First-principles data

[B2GP-PLYP-D3(BJ)//ωB97X-D3(BJ)] gas-phase dissociative electron attachment e⁻ + Mo(CO)4(CNMe) → Mo(CO)3(CNMe)⁻ + CO, CNMe: methyl isocyanide (remark: not checked against measurements): thermochemical threshold energy at 0 K = 0.46 eV
[PBE0-D3(BJ)//ωB97X-D3(BJ)] gas-phase DEA reaction NbF5(NH3) + e⁻ → NbF4(NH3) + F⁻ (remark: not checked against measurements): thermochemical threshold energy at 0 K = 2.10 eV
[r2SCAN-D4//ωB97X-D3(BJ)] gas-phase dissociative ionization e⁻ + SiMe2(OMe) → SiMe2 + OCH3⁺ (rearranged) + 2 e⁻ (remark: not checked against measurements): thermochemical threshold energy at 0 K = 11.29 eV
[PBE0-D3(BJ)//ωB97X-D3(BJ)] F⁻ + CoF2⁺ ion-pair channel of gas-phase CoF3 under electron impact (remark: not checked against measurements): thermochemical threshold energy at 0 K = 10.80 eV
[PBE0-D3(BJ)//ωB97X-D3(BJ)] H⁺ fragment ion production via e⁻ + AsH2(NH2) → AsH(NH2) + H⁺ + 2e⁻ in the gas phase (remark: not checked against measurements): thermochemical threshold energy at 0 K = 16.42 eV
[r2SCAN-D4//ωB97X-D3(BJ)] gas-phase dissociative ionization e⁻ + WO2Me2 → W(O)Me2⁺ + O + 2 e⁻ (remark: not checked against measurements): thermochemical threshold energy at 0 K = 15.09 eV
[PBE0-D3(BJ)//ωB97X-D3(BJ)] gas-phase dissociative electron attachment e⁻ + SiCl(NHMe) → SiCl + NHMe⁻ (remark: not checked against measurements): thermochemical threshold energy at 0 K = 3.88 eV
[CCSD(T)//ωB97X-D3(BJ)] gas-phase dissociative ionization e⁻ + InMe2(OMe) → InMe(OMe) + CH3⁺ + 2 e⁻ (remark: not checked against measurements): thermochemical threshold energy at 0 K = 12.46 eV
[PBE0-D3(BJ)//ωB97X-D3(BJ)] the gas-phase dissociative electron attachment e⁻ + HfCpMe3 → HfCpMe2⁻ + CH3 (remark: not checked against measurements): thermochemical threshold energy at 0 K = 3.03 eV
[r2SCAN-D4//ωB97X-D3(BJ)] the gas-phase dissociative ionization e⁻ + n-C4H10 → C2H5⁺ + C2H5 + 2 e⁻, parent molecule: butane: thermochemical threshold energy at 0 K = 11.57 eV
[PBE0-D3(BJ)//ωB97X-D3(BJ)] dissociative electron ionisation of isolated BCl2(NCO) (products: BCl2, NCO⁺, 2 e⁻) (remark: not checked against measurements): thermochemical threshold energy at 0 K = 17.34 eV
[CCSD(T)//ωB97X-D3(BJ)] the gas-phase dissociative ionization e⁻ + SiCl2(OH)2 → SiCl2(OH)⁺ + OH + 2 e⁻ (remark: not checked against measurements): thermochemical threshold energy at 0 K = 13.19 eV
[ωB97M-V//ωB97X-D3(BJ)] gas-phase dissociative electron attachment e⁻ + Re(O)Me → ReO + CH3⁻ (remark: not checked against measurements; a ground state's spin is unsure; lacks the spin-orbit correction): thermochemical threshold energy at 0 K = 3.11 eV
[PBE0-D3(BJ)//ωB97X-D3(BJ)] H⁻ + SiH(NH2)⁺ ion-pair channel of gas-phase SiH2(NH2) under electron impact (remark: not checked against measurements): thermochemical threshold energy at 0 K = 10.00 eV
[r2SCAN-D4//ωB97X-D3(BJ)] gas-phase dissociative ionization e⁻ + Y(OMe) → Y + OCH3⁺ (rearranged) + 2 e⁻ (remark: not checked against measurements; an atom's spin-orbit lowering may be too small): thermochemical threshold energy at 0 K = 12.19 eV
[r2SCAN-D4//ωB97X-D3(BJ)] the gas-phase dissociative ionization e⁻ + In(NEtMe)3 → In(NEtMe)2 + NEtMe⁺ (rearranged) + 2 e⁻ (remark: not checked against measurements): thermochemical threshold energy at 0 K = 7.28 eV
[B2GP-PLYP-D3(BJ)//ωB97X-D3(BJ)] the gas-phase dissociative electron attachment e⁻ + TiF4(OMe2) → TiF3(OMe2) + F⁻ (remark: not checked against measurements): thermochemical threshold energy at 0 K = 2.06 eV
[CCSD(T)//ωB97X-D3(BJ)] O⁺ fragment ion production via e⁻ + WO3 → WO2 + O⁺ + 2e⁻ in the gas phase (remark: not checked against measurements): thermochemical threshold energy at 0 K = 19.62 eV
[PBE0-D3(BJ)//ωB97X-D3(BJ)] gas-phase dissociative ionization e⁻ + IrMe(CO) → IrMe⁺ + CO + 2 e⁻ (remark: not checked against measurements; includes a large, rough spin-orbit shift): thermochemical threshold energy at 0 K = 10.64 eV
[r2SCAN-D4//ωB97X-D3(BJ)] gas-phase dissociative electron attachment e⁻ + Ga(O)Me → GaO + CH3⁻ (remark: not checked against measurements): thermochemical threshold energy at 0 K = 2.86 eV
[B2GP-PLYP-D3(BJ)//ωB97X-D3(BJ)] the gas-phase ion-pair formation e⁻ + TiMeCl3 → TiCl3⁻ + CH3⁺ + e⁻ (remark: not checked against measurements): thermochemical threshold energy at 0 K = 10.09 eV
[r2SCAN-D4//ωB97X-D3(BJ)] the gas-phase dissociative electron attachment e⁻ + SnH2(NHMe2) → SnH2⁻ + HNMe2 (remark: not checked against measurements): thermochemical threshold energy at 0 K = -0.23 eV
[ωB97M-V//ωB97X-D3(BJ)] the gas-phase dissociative ionization e⁻ + IrI → Ir + I⁺ + 2 e⁻ (remark: not checked against measurements; includes a large, rough spin-orbit shift): thermochemical threshold energy at 0 K = 12.90 eV
[PBE0-D3(BJ)//ωB97X-D3(BJ)] gas-phase dissociative ionization e⁻ + P(vinyl) → P + C2H3⁺ + 2 e⁻ (remark: not checked against measurements): thermochemical threshold energy at 0 K = 12.34 eV